Simulation summary

compound & method & remark & thermochemical threshold E$_{th}$(0 K) [eV] \\
\hline
SiH(C$_2$H$_4$) + H⁺ + 2e⁻ channel in the electron ionization of gas-phase SiH$_2$(C$_2$H$_4$) & CCSD(T)//ωB97X-D3(BJ) & not checked against measurements & 17.50 \\
the gas-phase dissociative ionization e⁻ + GaF(OH)2 → Ga(OH)2⁺ + F + 2 e⁻ & CCSD(T)//ωB97X-D3(BJ) & not checked against measurements & 13.22 \\